r2SCAN+rVV10//rev-vdW-DF2 predicts that C2H6/Mo(110) (remark: the same calculation in rev-vdW-DF2 missed its lab check on binding energies) has a harmonic free energy of adsorption at 10 Pa (200 °C) of 0.63 eV, a harmonic free energy of adsorption at 10 Pa (300 °C) of 0.83 eV and a harmonic free energy of adsorption at 10 Pa (400 °C) of 1.01 eV.
RPBE//rev-vdW-DF2 predicts that Al(CH3)2Cl* on Al/Co-terminated CoAl(110) (remark: the same calculation in rev-vdW-DF2 missed its lab check on binding energies; some starts fell apart, so it may be short-lived) has a harmonic free energy of adsorption at 10 Pa (200 °C) of 0.78 eV, a harmonic free energy of adsorption at 10 Pa (300 °C) of 1.05 eV and a harmonic free energy of adsorption at 10 Pa (400 °C) of 1.31 eV.
rev-vdW-DF2 gives CH3C(CH2)OH on the Ru/Si-terminated CsCl-type RuSi(110) surface (remark: this method missed its lab check on binding energies) a harmonic free energy of adsorption at 10 Pa (200 °C) of 0.35 eV, a harmonic free energy of adsorption at 10 Pa (300 °C) of 0.61 eV and a harmonic free energy of adsorption at 10 Pa (400 °C) of 0.86 eV.
r2SCAN+rVV10//rev-vdW-DF2 predicts that H2 adsorbed on Al-terminated Al3Ta(110) (remark: the same calculation in rev-vdW-DF2 missed its lab check on binding energies) has a harmonic free energy of adsorption at 10 Pa (200 °C) of 0.64 eV, a harmonic free energy of adsorption at 10 Pa (300 °C) of 0.78 eV and a harmonic free energy of adsorption at 10 Pa (400 °C) of 0.91 eV.
rev-vdW-DF2 predicts that surface-bound CH2CHCHCHCCH on aluminum-terminated θ-CuAl2(001) (remark: this method missed its lab check on binding energies) has a harmonic free energy of adsorption at 10 Pa (200 °C) of -1.61 eV, a harmonic free energy of adsorption at 10 Pa (300 °C) of -1.28 eV and a harmonic free energy of adsorption at 10 Pa (400 °C) of -0.96 eV.
rev-vdW-DF2 gives Ru(dmpd)2 adsorbed on Ru(0001) (dmpd: 2,4-dimethylpentadienyl) (remark: this method missed its lab check on binding energies) a harmonic free energy of adsorption at 10 Pa (200 °C) of 0.19 eV, a harmonic free energy of adsorption at 10 Pa (300 °C) of 0.48 eV and a harmonic free energy of adsorption at 10 Pa (400 °C) of 0.76 eV.
r2SCAN+rVV10//rev-vdW-DF2 predicts that SiHF3/Rh(211) (remark: the same calculation in rev-vdW-DF2 missed its lab check on binding energies; some starts fell apart, so it may be short-lived; the slab's lower magnetic state isn't used) has a harmonic free energy of adsorption at 10 Pa (200 °C) of 0.72 eV, a harmonic free energy of adsorption at 10 Pa (300 °C) of 0.94 eV and a harmonic free energy of adsorption at 10 Pa (400 °C) of 1.15 eV.
optB88-vdW//rev-vdW-DF2 predicts that CH3CH(CH3)OH on the Si/Ti-terminated C54 TiSi2(131) surface (a < b < c setting) (remark: the same calculation in rev-vdW-DF2 missed its lab check on binding energies) has a harmonic free energy of adsorption at 10 Pa (200 °C) of -0.32 eV, a harmonic free energy of adsorption at 10 Pa (300 °C) of -0.07 eV and a harmonic free energy of adsorption at 10 Pa (400 °C) of 0.17 eV.